crystal & symmetry & system & functional & remark & result \\
\hline
BaSrTi2O6 & P4/mmm & - & DFT-PBE & - & volume 12.6 Å³ per atom \\
βII-Li₃VO₄ & - & (001) plane strained biaxially by +1.5% & DFT-PBEsol & - & energy relative to the unstrained cell 1.518 meV/atom; mean in-plane stress, positive in tension 1.778 GPa \\
SnPbSSe & - & ultrathin sheet, +1.5% in-plane biaxial strain & DFT (LDA) & doubtful & mean electron effective mass 0.18 electron masses \\
Ca₃SiGe₅ & R3 & (0001) plane strained biaxially by -0.8% & DFT-PBE & - & lattice constant a 6.928 Å; lattice constant c 15.07 Å; density 4.068 g/cm³; mean distance to the nearest neighbour 2.683 Å; shortest distance from Ge to its first shell of neighbours 2.478 Å; longest distance from Ge to its first shell of neighbours 2.559 Å \\